Computed values

r2SCAN molecular dynamics run on clean (111)-oriented platinum surface, one impact of a neutral 14.3 eV Xe atom, approach at 45° from perpendicular, extrapolated incoming path passing two first-layer Pt atoms at 1.09 and 1.00 Å, target temperature 0 K, depth increasing inward from the highest host atom (remark: one trajectory, not a mean) finished: projectile depth at 87.7 fs = -1.76 angstrom, projectile depth at 96.1 fs = -1.76 angstrom, projectile depth at 137.8 fs = -2.26 angstrom, projectile depth at 177.6 fs = -2.92 angstrom, projectile depth at 236.9 fs = -3.94 angstrom, projectile depth at 276.5 fs = -4.62 angstrom
HSE06 on r2SCAN geometries run on amorphous oxide with a metal composition of In:Ga:Zn = 3:1:2, In atom (bonded to 6 O at 2.08 to 2.60 Å), quenched structure 4, no defects (remark: such values missed their lab check, which had only other elements; a learned potential made the glass) finished: ¹¹⁵In quadrupolar coupling constant C_Q = 225 MHz
r2SCAN+rVV10 run on SF4 on the Si(100)-(2×1):H surface, one H on every dimer atom, molecularly adsorbed at 0.85 per nm² (remark: at best metastable, as a reacted form is lower in r2SCAN+rVV10) finished: net atoms-in-molecules (Bader) charge on the adsorbate = -0.07 e, adsorbate-induced shift of the vacuum level = 0.15 eV
r2SCAN+rVV10 run on one gold atom on an unsupported, defect-free monolayer of 1H-WSe2, at the energy maximum along the penetration reaction coordinate finished: deformation energy of the sheet = 6.10 eV